rev-vdW-DF2 predicts that the band of the antisymmetric Mo-O stretch of O bonded to Hf and Mo (2 modes per cell) at the reacting site before the step O-MoO2Cl* + H2O → O-MoO2(OH)* + HCl (earlier: MoO2Cl2 binds at O-H and loses Cl as HCl) on hydroxylated m-HfO₂(1̄11) with 2.3 terminal and 2.3 bridging OH groups per nm² (1.3 nm² cell) (remark: such values missed their lab check in r2SCAN+rVV10) has an ω_harm (intensity-weighted mean) of 799 cm^-1.
r2SCAN+rVV10 predicts that the band of the symmetric Si-H stretch of SiH3 bonded to Si (one mode per cell) at the reacting site after the step Si2H6(g) → SiH3* + SiH3* (at two bonded surface atoms (bare Si and bare Ge)) on otherwise H-terminated Si(110) (1.3 nm² cell) (remark: the product may have lower forms) has an ω_harm of 2189 cm^-1, a band position with Morse anharmonic correction of 2111 cm^-1 and a harmonic vibrational frequency upon H-to-D isotopic substitution of 1561 cm^-1.
PBEsol gives the band of the Ga-O stretch of OH bonded to Ga (2 modes per cell) at the reacting site after the step O-GaMe2* + H2O → O-GaMe(OH)* + CH4 (earlier: GaMe3 binds at O-H and loses Me as CH4) on amorphous InGaZnO4 with 6.9 OH per nm² (1.2 nm² cell) (remark: such values missed their lab check in r2SCAN+rVV10; one small patch, and a learned potential made the glass; the product may have lower forms) an ω_harm (intensity-weighted mean) of 602 cm^-1.
PBEsol gives the band of the O-H stretch of OH bonded to Si (one mode per cell) at the reacting site after the step O-SiMe3* + AlCl3 → O-AlCl2* + SiMe3Cl (earlier: SiMe3(NMe2) binds at O-H and loses NMe2 as HNMe2) on hydroxylated α-cristobalite SiO₂(101) (single silanols, 4.9 OH/nm²) (1.6 nm² cell) (remark: such values missed their lab check in r2SCAN+rVV10; the product may have lower forms) an ω_harm of 3658 cm^-1.
HSE06 at r2SCAN's lattice gives a lithium-for-gallium substitution neighboring a scandium-for-gallium substitution in wurtzite GaN in P6₃mc (charge -2, Cs symmetry, local vibrational mode: the 3rd highest of 9, mostly of atoms other than the defect's Li) (remark: may lie within the host's longitudinal optical band) a harmonic vibrational wavenumber of 760 cm^-1.
HSE06 at r2SCAN's lattice gives a magnesium-for-silicon substitution neighboring a fluorine interstitial in 4H-CSi in P6₃mc (4H polytype, charge 0, Cs symmetry, local vibrational mode: the highest of 6, mostly of atoms other than the defect's F and Mg) (remark: may lie within the host's longitudinal optical band) a harmonic vibrational wavenumber of 983 cm^-1.
rev-vdW-DF2 predicts that the band of the bend of OH bonded to two Al (the 2nd highest in wavenumber of 4 such; one mode per cell) at the reacting site after the step O-SiMe3* + AlMe3 → O-AlMe2* + SiMe4 (earlier: SiMe3(NMe2) binds at O-H and loses NMe2 as HNMe2) on hydroxylated α-Al2O3(0001), with 15.3 bridging OH per nm² (1.4 nm² cell) (remark: such values missed their lab check in r2SCAN+rVV10; the product may have lower forms) has an ω_harm of 858 cm^-1.